First-principles data

Q: What does LDA give for SbAs3 (space group R3m)?
A: The mass per unit volume is 6.388 g/cm³, the avg. NN distance rNN is 2.629 Å, the lattice parameter along the a axis is 3.911 Å, the unit-cell parameter c is 20.40 Å, the average distance from Sb to its 6 nearest neighbors is 2.907 Å and the average distance from As to its 6 nearest neighbors is 2.821 Å.